Calculated properties

hexagonal AlN₃Zr₄ (P6₃/mmc)
functional: r2SCAN meta-GGA
ħω_p: 2.55 eV
√⟨v_F²⟩: 3.66 ×10⁵ m/s
figure of merit ρ0λ: 29.8 ×10⁻¹⁶ Ω m²
minimum plasma energy ħω_p: 2.53 eV
maximum plasma energy ħω_p: 2.59 eV
ρ0λ along the best axis: 29.5 ×10⁻¹⁶ Ω m²

tetragonal CuGa₄Zn (I4/mcm)
functional: r2SCAN meta-GGA
ħω_p: 6.85 eV
√⟨v_F²⟩: 11.0 ×10⁵ m/s
figure of merit ρ0λ: 12.2 ×10⁻¹⁶ Ω m²
minimum plasma energy ħω_p: 6.30 eV
maximum plasma energy ħω_p: 7.84 eV
ρ0λ along the best axis: 10.1 ×10⁻¹⁶ Ω m²

monoclinic CoCrTe₄ (P2/m)
functional: r2SCAN+rVV10
ħω_p: 3.19 eV
√⟨v_F²⟩: 4.33 ×10⁵ m/s
figure of merit ρ0λ: 22.7 ×10⁻¹⁶ Ω m²
minimum plasma energy ħω_p: 2.05 eV
maximum plasma energy ħω_p: 4.10 eV
ρ0λ along the best axis: 13.9 ×10⁻¹⁶ Ω m²

tetragonal Hf₃Re₂Zn (P4/mmm)
functional: r2SCAN meta-GGA
ħω_p: 4.46 eV
√⟨v_F²⟩: 4.83 ×10⁵ m/s
figure of merit ρ0λ: 13.6 ×10⁻¹⁶ Ω m²
minimum plasma energy ħω_p: 4.17 eV
maximum plasma energy ħω_p: 4.60 eV
ρ0λ along the best axis: 12.3 ×10⁻¹⁶ Ω m²

AlHf₂N MAX phase
functional: r2SCAN meta-GGA
ħω_p: 4.37 eV
√⟨v_F²⟩: 5.90 ×10⁵ m/s
figure of merit ρ0λ: 15.7 ×10⁻¹⁶ Ω m²
minimum plasma energy ħω_p: 3.63 eV
maximum plasma energy ħω_p: 4.69 eV
ρ0λ along the best axis: 14.4 ×10⁻¹⁶ Ω m²

tetragonal Al₄Ni₂ZnZr (I4/mmm)
functional: r2SCAN meta-GGA
ħω_p: 4.42 eV
√⟨v_F²⟩: 5.19 ×10⁵ m/s
figure of merit ρ0λ: 13.5 ×10⁻¹⁶ Ω m²
minimum plasma energy ħω_p: 3.45 eV
maximum plasma energy ħω_p: 4.83 eV
ρ0λ along the best axis: 11.1 ×10⁻¹⁶ Ω m²

rhombohedral AuCu₆Ni₂ (R3̄m)
functional: r2SCAN meta-GGA
ħω_p: 5.54 eV
√⟨v_F²⟩: 5.84 ×10⁵ m/s
figure of merit ρ0λ: 9.83 ×10⁻¹⁶ Ω m²
minimum plasma energy ħω_p: 4.98 eV
maximum plasma energy ħω_p: 6.52 eV
ρ0λ along the best axis: 7.00 ×10⁻¹⁶ Ω m²

tetragonal Pd₂RhZn₃ (P4/mmm)
functional: r2SCAN meta-GGA
ħω_p: 5.55 eV
√⟨v_F²⟩: 8.59 ×10⁵ m/s
figure of merit ρ0λ: 14.6 ×10⁻¹⁶ Ω m²
minimum plasma energy ħω_p: 5.28 eV
maximum plasma energy ħω_p: 5.68 eV
ρ0λ along the best axis: 13.2 ×10⁻¹⁶ Ω m²

tetragonal In₃Ti₄Zr (P4/mmm)
functional: r2SCAN meta-GGA
ħω_p: 2.17 eV
√⟨v_F²⟩: 2.24 ×10⁵ m/s
figure of merit ρ0λ: 24.5 ×10⁻¹⁶ Ω m²
minimum plasma energy ħω_p: 1.14 eV
maximum plasma energy ħω_p: 2.54 eV
ρ0λ along the best axis: 18.1 ×10⁻¹⁶ Ω m²

orthorhombic InSc₃ (Pmmn)
functional: r2SCAN meta-GGA
ħω_p: 2.12 eV
√⟨v_F²⟩: 2.50 ×10⁵ m/s
figure of merit ρ0λ: 29.6 ×10⁻¹⁶ Ω m²
minimum plasma energy ħω_p: 1.87 eV
maximum plasma energy ħω_p: 2.43 eV
ρ0λ along the best axis: 22.7 ×10⁻¹⁶ Ω m²

BaCu6Al12 (R-3m)
functional: r2SCAN meta-GGA
ħω_p: 3.29 eV
√⟨v_F²⟩: 5.01 ×10⁵ m/s
figure of merit ρ0λ: 26.0 ×10⁻¹⁶ Ω m²
minimum plasma energy ħω_p: 3.22 eV
maximum plasma energy ħω_p: 3.32 eV
ρ0λ along the best axis: 25.4 ×10⁻¹⁶ Ω m²

monoclinic Ba₂GeSn₂ (C2/m)
functional: r2SCAN meta-GGA
ħω_p: 2.11 eV
√⟨v_F²⟩: 3.63 ×10⁵ m/s
figure of merit ρ0λ: 46.2 ×10⁻¹⁶ Ω m²
minimum plasma energy ħω_p: 0.95 eV
maximum plasma energy ħω_p: 3.30 eV
ρ0λ along the best axis: 21.5 ×10⁻¹⁶ Ω m²

monoclinic Ca₂GaMg₃ (Cm)
functional: r2SCAN meta-GGA
ħω_p: 3.68 eV
√⟨v_F²⟩: 5.61 ×10⁵ m/s
figure of merit ρ0λ: 22.3 ×10⁻¹⁶ Ω m²
minimum plasma energy ħω_p: 2.76 eV
maximum plasma energy ħω_p: 4.09 eV
ρ0λ along the best axis: 17.9 ×10⁻¹⁶ Ω m²

cubic La₆Mg₂₃P (Fm3̄m)
functional: r2SCAN meta-GGA
ħω_p: 2.06 eV
√⟨v_F²⟩: 2.21 ×10⁵ m/s
figure of merit ρ0λ: 31.2 ×10⁻¹⁶ Ω m²

orthorhombic AlCuHf (Imm2)
functional: r2SCAN meta-GGA
ħω_p: 4.08 eV
√⟨v_F²⟩: 4.64 ×10⁵ m/s
figure of merit ρ0λ: 14.1 ×10⁻¹⁶ Ω m²
minimum plasma energy ħω_p: 3.19 eV
maximum plasma energy ħω_p: 4.77 eV
ρ0λ along the best axis: 10.4 ×10⁻¹⁶ Ω m²

YNi4Au3O12 (Im-3)
functional: r2SCAN+U
ħω_p: 2.46 eV
√⟨v_F²⟩: 3.82 ×10⁵ m/s
figure of merit ρ0λ: 33.9 ×10⁻¹⁶ Ω m²
current spin polarisation P: 100 %